Calculated properties

Within MACE-MPA-0 (machine-learned potential), Mg3CdCu8 [P-4m2, tetragonal] is found to have a shear modulus (Hill average) of 39.33 GPa, a Young's modulus (Hill average) of 102.7 GPa, a highest zone-centre vibration of the computed cell of 280.9 cm⁻¹, an energy of mixing from MgCu2 and CdCu2 in the Fd-3m structure of -11.89 meV/atom, a Poisson's ratio (Hill average) of 0.305 and a longitudinal speed of sound in a polycrystal of 4.626 km/s. HfZr2Ni3Al3 [Amm2, orthorhombic] was studied in PET-OMat-S (machine-learned potential), where its shear modulus (Hill average) equals 58.37 GPa, its Young's modulus (Hill average) equals 152.7 GPa, its Poisson's ratio (Hill average) equals 0.308, its longitudinal speed of sound in a polycrystal equals 5.413 km/s, its transverse speed of sound in a polycrystal equals 2.851 km/s and its elastic Debye temperature equals 377.6 K. Within EAM (force field), Ta3Mo5 [Im-3m] is found to have a shear modulus (Hill average) of 97.55 GPa, a Young's modulus (Hill average) of 257.2 GPa, an elastic constant C11 of 354.7 GPa, an elastic constant C12 of 176.7 GPa, an elastic constant C44 of 103.7 GPa and a highest zone-centre vibration of the computed cell of 254.4 cm⁻¹. Ba2ZrTiO6 [Fm-3m, cubic] was studied in PBE, where its shear modulus (Hill average) equals 97.47 GPa, its Young's modulus (Hill average) equals 242.1 GPa, its energy of mixing from BaZrO3 and BaTiO3 in the Pm-3m structure equals -1.923 meV/atom, its Poisson's ratio (Hill average) equals 0.242, its longitudinal speed of sound in a polycrystal equals 6.904 km/s and its transverse speed of sound in a polycrystal equals 4.030 km/s. Ga6BiPO14 [R3m, rhombohedral] was studied in SevenNet-0 (machine-learned potential), where its shear modulus (Hill average) equals 40.52 GPa, its Young's modulus (Hill average) equals 108.5 GPa, its elastic constant C11 equals 179.4 GPa, its elastic constant C12 equals 104.8 GPa, its elastic constant C13 equals 76.08 GPa and its elastic constant C33 equals 150.4 GPa. Within PET-OMAD-S (machine-learned potential), Si3As4 [P-43m, cubic] is found to have a shear modulus (Hill average) of 41.19 GPa, a Young's modulus (Hill average) of 101.0 GPa, an elastic constant C11 of 100.2 GPa, an elastic constant C12 of 42.01 GPa, an elastic constant C44 of 51.99 GPa and a Poisson's ratio (Hill average) of 0.226. AlIn3AsSb3 [R3m] was studied in PET-OMat-S (machine-learned potential), where its shear modulus (Hill average) equals 21.81 GPa, its Young's modulus (Hill average) equals 55.80 GPa, its highest zone-centre vibration of the computed cell equals 289.1 cm⁻¹, its energy of mixing from In4AsSb3 and Al4AsSb3 in the P-43m structure equals 7.918 meV/atom, its Poisson's ratio (Hill average) equals 0.279 and its Vickers hardness (empirical estimate) equals 3.294 GPa. Within PET-OMAD-S+D3(BJ) (machine-learned potential), HgZnSSe [P3m1, trigonal] is found to have a shear modulus (Hill average) of 18.56 GPa, a Young's modulus (Hill average) of 50.87 GPa, an elastic constant C11 of 89.20 GPa, an elastic constant C12 of 54.07 GPa, an elastic constant C13 of 47.29 GPa and an elastic constant C33 of 115.7 GPa. Within PET-MAD-S 1.6 (machine-learned potential), Ag2Mg4Ga2Se3S5 [P1] is found to have a shear modulus (Hill average) of 18.45 GPa, a Young's modulus (Hill average) of 49.83 GPa, a highest zone-centre vibration of the computed cell of 361.5 cm⁻¹, an energy of mixing from AgMg2GaS4 and AgMg2GaSe4 in the Pmn21 structure of 0.916 meV/atom, a Poisson's ratio (Hill average) of 0.350 and a longitudinal speed of sound in a polycrystal of 4.617 km/s. GaScAl2O6 [R3, rhombohedral] was studied in SevenNet-l3i5 (machine-learned potential), where its shear modulus (Hill average) equals 100.1 GPa, its Young's modulus (Hill average) equals 257.4 GPa, its elastic constant C11 equals 369.7 GPa, its elastic constant C12 equals 163.4 GPa, its elastic constant C13 equals 108.7 GPa and its elastic constant C33 equals 312.2 GPa. Hf5ZrN8 [I-4] was studied in PBEsol, where its shear modulus (Hill average) equals 22.85 GPa, its Young's modulus (Hill average) equals 64.85 GPa, its highest zone-centre vibration of the computed cell equals 784.8 cm⁻¹, its energy of mixing from Hf3N4 and Zr3N4 in the I-43d structure equals 0.343 meV/atom and its Poisson's ratio (Hill average) equals 0.419. Within MACE-MPA-0 (machine-learned potential), La10Sn6ICl [P-31m, trigonal] is found to have a shear modulus (Hill average) of 26.00 GPa, a Young's modulus (Hill average) of 65.29 GPa, a highest zone-centre vibration of the computed cell of 182.2 cm⁻¹, an energy of mixing from La5Sn3I and La5Sn3Cl in the P63/mcm structure of 0.549 meV/atom, a Poisson's ratio (Hill average) of 0.256 and a longitudinal speed of sound in a polycrystal of 3.488 km/s.